Within ωB97X-D3(BJ), the exchange reaction Rh(CH2CHCH2)(CO)2(g) + SiH2Cl2(g) → RhCl(CO)2(g) + SiH2ClCH2CHCH2(g) is found to have an entropy of the singlet transition state for step 2 of 2 relative to the separated reactants at 298 K and 1 bar of -186.2 J/(mol K) and a change in zero-point energy from the free reactants to the transition state of step 2 of 2 on the singlet surface of 5.4 kJ mol⁻¹.
Within r2SCAN+rVV10, a C atom (in C5MoO5; bonded to O and Mo; one of 2 alike) of the adsorbed product of the step Mo(CO)6 → Mo(CO)5* + CO* on bare Mo(110) slab (coverage 0.89 × 10¹⁴ cm⁻²) (remark: the product may have lower forms) is found to have an interatomic distance between bonded C and O atoms of 1.14 Å, an interatomic distance between bonded C and Mo atoms of 2.04 Å and a vertical distance above the highest heavy atom of the adsorbate-free surface of 3.8 Å.
Within DD-PBE0 on HSE06 geometries, the Sn–Zn complex (SnIn–ZnGa) in IGZO in P2/m, No. 10 (row-ordered Ga/Zn, charge state +1, S = 1/2, at the In site coordinated by 6 O (average distance 2.19 Å), approximately Cs symmetry) is found to have a summed spin population Σρ(Ga) of -0.01 electrons, a summed spin population Σρ(In) of 0.00 electrons, a summed spin population Σρ(O) of 1.00 electrons, a summed spin population Σρ(Sn) of 0.00 electrons and a summed spin population Σρ(Zn) of 0.01 electrons.
Vacancy-mediated Ni diffusion in titanium diboride in P6/mmm, No. 191 (Ti-site substitutional–vacancy pair, vacancy also on the Ti site) was studied in optB86b-vdW on r2SCAN geometries (remark: not checked against measurements; may not be converged with the cell's size), where its E_b(solute–vacancy), with E_b > 0 for attraction equals 0.10 eV.
Within LDA, Sm-doped polar orthorhombic HfO2 (Pca2₁) with Sm on 12.5% of cation sites and charge-compensating vacancies on 3.12% of O sites (zero pressure, single Hf28Sm4O62 SQS realization, uniform (no nucleation or domain walls) switching via Pbcm with through-plane O displacement past the cations) (remark: not checked against measurements) is found to have an energy barrier for polarization reversal of 173.2 meV per formula unit, an energy difference between the reversed and initial states at fixed dopant positions of 26.3 meV per formula unit and a P_sp (half the switching charge along c) of 69.9 μC/cm².
ion-pair production in the gas phase (e + AsOF → AsO⁺ + F⁻ + e) was studied in ωB97M-V//ωB97X-D3(BJ) (remark: not checked against measurements), where its thermochemical threshold at 0 K equals 9.84 eV.
Within rev-vdW-DF2, Al(hfac)(CH3)2 adsorbed on Ru(0001) (hfac: hexafluoroacetylacetonate) (remark: some starts fell apart, so it may be short-lived) is found to have a ΔE_ZPE upon adsorption of -0.06 eV, a net Bader charge of the adsorbate of -1.06 e, a ΔWF on adsorption, 1.59 nm² per adsorbate of -0.08 eV and an upper end of the adsorbate's harmonic vibrational spectrum of 3050 cm-1.
Within r2SCAN, Ge (Fd-3m) with C on 3.12% of the Ge sites (1.4×10²¹ cm⁻³) (periodic array of neutral dopants, at the undoped r2SCAN lattice, no spin-orbit coupling, conduction band edge taken at L) (remark: not checked against measurements; other states lie between the host-like edges; the doped cell is a semimetal) is found to have a computed lowest unoccupied minus highest occupied band energy in the doped supercell over the k-point set of 0.000 eV.
The reaction O-H* + MoO2Cl2 → O-MoO2Cl* + HCl at a full inhibitor layer of butyltrihydroxysilane (bound by Si(nBu)(OH)3 + OH* → SiC4H11O3* + H2O; 3.6 per nm²), less one molecule per cell, on a-Al2O3 with a surface OH coverage of 7.2 per nm² (1.11 nm² supercell) was studied in r2SCAN+rVV10 (remark: not checked against measurements; an unconfirmed saddle; one patch of a glass that a learned potential made; the slab has a lower form), where its transition-state energy relative to the separated reactants equals -0.92 eV and its reaction barrier from the adsorbed state equals 0.04 eV.
An In atom (neighbours O at 2.11, 2.13, 2.15, 2.28, 2.29 and 2.48 Å; H at 2.03 Å; nearest metal Zn at 2.87 Å; 2.03 Å from the defect) at an O vacancy holding one H (charge 0; as H on metal; the missing O was bonded to 3 In and 1 Zn; nearest metals In at 1.8 Å, Zn at 2.1 Å, In at 2.2 Å, In at 2.4 Å and Ga at 3.3 Å) in a-InGaZnO (In:Ga:Zn = 2:1:1) was studied in HSE06 on r2SCAN geometries (remark: not checked against measurements; a learned potential made the glass; it may ionize in a larger cell; this method's Ga and In couplings were 30 to 70% too small in two measured radicals; the isotropic part lacks core polarization; this form is never the stable one in HSE06), where its isotropic ¹¹⁵In HFCC equals 86.0 MHz, its A_min(¹¹⁵In) (hyperfine principal value of smallest magnitude) equals 76.0 MHz, its ¹¹⁵In A-tensor principal value (middle by absolute value) equals 76.0 MHz and its largest-magnitude principal value of the ¹¹⁵In hyperfine tensor equals 106 MHz.
Within HSE06 (partly with r2SCAN force constants) + T-matrix and Boltzmann transport, a Sb substitutional on Ga (SbGa) in beta-gallium oxide (Ga(oct) site, charge state 0, [defect] = 1 × 10²⁰ cm⁻³) (remark: the same calculation in r2SCAN missed its lab check; the longest shear waves are probably too slow) is found to have an average phonon-defect scattering rate at 1 THz due to the mass difference only of 0.048 ns⁻¹.
Within ωB97M(2)//PBE0-D3(BJ), the gas-phase reaction [Ga(OEt)]2 → 2 Ga(OEt) (remark: not checked against measurements) is found to have a dissociation enthalpy at 298 K of 125.6 kJ mol⁻¹.
An O atom (bonded to H and C) of intact adsorbed acetylacetone (enol) on bare Si(100), with buckled dimers (p(2×2)) (coverage 0.85 per nm²) was studied in PBEsol ΔSCF on r2SCAN+rVV10 geometries (remark: not checked against measurements; at best metastable, as a reacted form is lower), where its core-level O 1s binding-energy shift (relative to O bonded to H and C in gaseous Hacac) equals -1.67 eV.
Within LAK on r2SCAN geometries, an O atom (bonded to 1 Ga and 3 Zn; 3.26 Å from the defect) at an O vacancy holding one H (charge +1; as H on metal; the missing O was bonded to 2 Ga and 2 Zn; nearest metals Ga at 1.7 Å, Zn at 2.5 Å, Zn at 2.7 Å, Zn at 3.4 Å and Ga at 3.6 Å) in amorphous Ga-Zn mixed oxide with a molar Ga-to-Zn ratio of 1:2 (remark: such values missed their lab check; a learned potential made the glass; includes a lasting rearrangement of the glass) is found to have a ¹⁷O C_Q of 2.60 MHz.
Within r2SCAN+rVV10 on rescaled rev-vdW-DF2 geometries, a single Pt-for-Si substitution 3.3 Å under the mixed Ni–Si termination of NiSi(010) (lattice constants ordered b < a < c) (remark: the same calculation in rev-vdW-DF2 missed its lab check on pure metals) is found to have a substitutional energy of Pt at the Si site (μ_Pt and μ_Si from the pure solids) of 1.00 eV and a segregation energy E_seg with respect to the same type of site at a depth of 5.0 Å (negative if this site is favoured) of -0.61 eV.
the water-solvated [Ta(H2PO4)2(OH)3(H2O)] complex (octahedral, singlet, ligand bound by 2 phosphoryl O, protonated at phosphoryl O ×4; ligand, in any protonation state: phosphate) was studied in B3LYP-D4/C-PCM with no outer waters, where its bond distance d(O–H) for the H with the most positive atomic charge equals 0.974 Å, its vibrational ZPE equals 368.9 kJ mol⁻¹ and its coordination number of tantalum equals 6.
Within rev-vdW-DF2, CH2OH adsorbed on Si-terminated MnP-type RhSi(011) (axes b < a < c) (remark: this method missed its lab check) is found to have a formation energy relative to CH4(g), H2O(g) and H2(g) of 0.87 eV.
Within r2SCAN, an O atom (bonded to 1 In, 1 Ga and 1 Zn; 2.51 Å from the defect) at interstitial H (charge -1; as H on metal; nearest metals In at 1.8 Å, Ga at 1.9 Å, In at 2.8 Å, In at 3.0 Å and In at 3.2 Å) in a-InGaZnO (In:Ga:Zn = 3:1:1) (remark: not checked against measurements; a learned potential made the glass; usually not the lowest form at this charge; without the cell's charged background, about 0.2 eV higher per unit of positive charge; with the core hole its sign may differ) is found to have a ΔE_B(O 1s, initial state) with respect to the pristine-film O average of -0.53 eV and a defect-induced initial-state shift in the O 1s binding energy of the same atom of -0.13 eV.
A surface Ti atom (bonded to 6 Si, and to O and C of the adsorbate; level with the adsorbate-free surface's top heavy atom) beside reacted CoCp(CO)2 (split into C5H5Co (on Si and Ti), CO (on Ti) and CO (on Si and Ti)) on clean C54 TiSi2(001) surface (coverage 0.64 × 10¹⁴ cm⁻²) was studied in RPBE ΔSCF on r2SCAN+rVV10 geometries (remark: its lab check passed, but had no case like this; the thin slab distorts; the surface is metastable, as it has a lower form; other products may be lower), where its Ti 2p3/2 relative binding energy (substrate line set to zero) equals 0.61 eV.
the gas-phase dissociation Fe(CO)(NO) → Fe(NO) + CO was studied in CCSD(T)//ωB97X-D3(BJ) (remark: not checked against measurements; some of this molecule's thresholds have a large triples correction; a ground state's spin is unsure), where its bond dissociation energy at 0 K equals 1.55 eV.
The band of the N-H stretch of weakly hydrogen-bonded NH bonded to two Si (2 modes per cell) at the reacting site before the step N-H* + MoCl5 → N-MoCl4* + HCl on (0001) surface of β-Si3N4 bearing 6.0 NH2 and 6.0 NH per square nanometer (cell area 1.5 nm²) was studied in r2SCAN+rVV10 (remark: such values missed their lab check in r2SCAN+rVV10; rough for a hydrogen-bonded group), where its ν_anh (Morse estimate) equals 3222 cm-1.
Within r2SCAN, F segregated to the coincidence interface between Ir(111) and TiN(001) (area per solute 1.02 nm², supercell with 16:11 surface cells, rotation angle 4.3°, in-plane strains in TiN of 3.6% and 0.3%) (remark: not checked against measurements; an idealized interface, with no sites tried inside the TiN) is found to have an impurity segregation energy from substitutional solution in bulk iridium, energetically most favourable site (negative if bound) of -2.66 eV.
Sn at an interstitial site (Sn_i) in cuprous oxide in Pn-3m, No. 224 (most stable configuration on the diffusion path) was studied in HSE06 (remark: a rival form or path lies close; not checked against measurements), where its lowest principal value of the defect elastic dipole, q = +2, Fermi energy at the valence-band maximum (expansion positive) equals 15.6 eV, its median eigenvalue of P_ij for q = +2 and E_F = E_v (positive = lattice expansion) equals 15.9 eV and its highest principal component of the elastic dipole tensor, P_max (charge state +2, Fermi level at the valence band maximum, positive for expansion of the host) equals 19.6 eV.
Ru at an interstitial site (Ru_i) in wurtzite cadmium sulfide in P6_3mc, No. 186 (optimal growth conditions for doping, Ru at 0 eV on a chemical-potential scale where the pure element is 0) was studied in r2SCAN+rVV10 with HSE06 band edges (remark: a lower state may be missing; the defect may not keep this charge in a larger cell; an unsure finite-size correction; not checked against measurements), where its defect formation energy ΔH_D,q (q = +4, E_F = E_V) equals 1.32 eV.